Simulation summary

Crystal	System	Functional	Remark	Mean Born effective charge of Mg along a [e]	Mean Born effective charge of Mg along b [e]	Mean Born effective charge of Mg along c [e]	Mean Born effective charge of Zn along a [e]	Mean Born effective charge of Zn along b [e]	Mean Born effective charge of Zn along c [e]
(001)-oriented rock-salt MgO/ZnO superlattice	alternating 1 and 1 cation layers, zero stress, space group P4/mmm, pseudocubic axes with a ≤ b	PBEsol on r²SCAN+rVV10 geometries	not checked against measurements	2.00	2.00	2.03	2.36	2.36	2.35